Simulation summary

According to r2SCAN+D3(BJ)-ATM+SOC, monoclinic ordered AgTe0.5S1.5 (010) (Cc) (11.4 Å film) (remark: doubtful: it includes the strain energy of another functional's geometry) has a surface energy of 0.38 J/m2.
At the DFT-PBEsol level, monoclinic intermetallic MgAg8In2 (001) (C2/m) (12.6 Å film) shows a surface energy of 1.00 J/m2.
According to PET-OMat-S (machine-learned potential), neutral antisite Hf on the Zr sublattice (Hf_{Zr}) in cubic ordered Hf0.5Zr0.5Ni2 (F-43m) (24-atom cell, from the pure elements) has a formation energy of -0.14 eV.
According to HISS, trigonal intermetallic RuRh3Co2 (11-20) (P3m1) (6.6 Å film) (remark: doubtful) has a work function of 4.28 eV.
According to DFT-HSE06, the (100) surface of Zr3Se2 (I4/mmm) (5.5 Å film) (remark: doubtful: it includes the strain energy of another functional's geometry) has a surface energy of 1.59 J/m2.
At the DFT-PBEsol level, orthorhombic intermetallic MnPt6Zn5 (Cmmm) (remark: not the ground state) shows a bulk modulus of 202 GPa.
At the r2SCAN+rVV10 level, F replacing B (F_{B}) in tetragonal dicobalt boride (Co2B) (I4/mcm) (1 in 8) shows a substitution energy of 1.95 eV.
According to DFT-r2SCAN, a neutral Ta vacancy in Sr3Ta2O7 (I4/mmm) (24-atom cell, from the pure elements) has a formation energy of 4.23 eV.
According to DFT (LDA), W replacing Bi (W_{Bi}) in rhombohedral GeBi2Te4 (R-3m) (1 in 8) has a computed gap between filled and empty levels of 0.090 eV.
At the DFT-PBEsol level, a neutral Al vacancy (5-fold site) in La2Ag4ZnAl3 (C222) (30-atom cell) shows a mean outward shift of the defect site's first shell of neighbours of -0.322 Å and a largest shift of a host atom of 0.827 Å.
According to DFT-PBEsol, a neutral Y vacancy in YCuSi (P63/mmc) (24-atom cell, from the pure elements) has a formation energy of 4.65 eV.
According to WC, the neutral In vacancy (V_{In}) (next to 1 In, 2 S and 1 Se) in a sheet of ordered InSe0.5S0.5 (32-atom cell, from the pure elements) (remark: doubtful: it includes the strain energy of another functional's geometry) has a formation energy of 2.70 eV.
According to DFT-r2SCAN, Ge replacing Si (Ge_{Si}) (site 4 of 4) in monoclinic IrPt2PdSi4 (iridium platinum palladium silicide) (Pm) (25% Ge) has a density of states within about 0.4 eV of the Fermi level of 0.230 states/eV per atom.
At the MACE-MPA-0 (machine-learned potential) level, trigonal Ga2SiGeO6 (P31m) shows a volume of 12.5 Å³/atom.
At the DFT-r2SCAN level, a neutral Zn-on-Ag antisite in Mg2Sc2Au2AgZn (P-4m2) (32-atom cell) shows a mean outward shift of the defect site's first shell of neighbours of -0.019 Å and a largest shift of a host atom of 0.028 Å.
According to DFT-PBEsol, Cd replacing Na (Cd_{Na}) in orthorhombic sodium hydrogen fluoride (NaHF2) (Pnnm) (1 in 8) has a substitution energy of 3.98 eV.
According to DFT-r2SCAN, tetragonal Cs2AsF5 (I4mm) has a lattice constant a of 6.592 Å, a lattice constant c of 8.292 Å, a density of 4.016 g/cm³, a mean distance to the nearest neighbour of 2.204 Å and a shortest distance between two atoms of 1.783 Å.
According to DFT-HSE06, the neutral Br vacancy (V_{Br}) in trigonal YTlGeBr6 (P312) (27-atom cell) has a computed widest gap near the Fermi level of 1.728 eV, a computed gap between filled and empty levels of 1.715 eV, a net spin moment of the cell of 1 μB and a largest spin moment on one atom of 0.394 μB.
At the HSEsol level, neutral antisite Ni on the P sublattice (Ni_{P}) in tetragonal ZrNi4P2 (zirconium nickel phosphide) (P4_2/mnm) (28-atom cell) shows a density of states within about 0.4 eV of the Fermi level of 0.524 states/eV per atom.
At the DFT-HSE06 level, Au replacing Mg (Au_{Mg}) in tetragonal intermetallic MgZr4Cu (P4/mmm) (1 in 4) shows a substitution energy of -1.13 eV.
According to vdW-DF-cx, Ir replacing Rh (Ir_{Rh}) in cubic intermetallic NbRhCu4 (F-43m) (1 in 4) has a density of states within about 0.4 eV of the Fermi level of 0.408 states/eV per atom.
At the DFT-PBEsol level, Zn substituting for Al in In5AlN5As (P3m1) (1 in 4) (remark: doubtful) shows a substitution energy of 1.98 eV.
According to DFT-PBEsol, monoclinic intermetallic Au2CuSn4 (110) (C2/m) (7.7 Å film) (remark: doubtful) has a density of states within about 0.2 eV of the Fermi level of 0.424 states/eV per atom.
According to DFT-r2SCAN, trigonal NaLiZnTe2 (sodium lithium zinc telluride) (P3m1) has a mean electron effective mass of 0.15 m_e.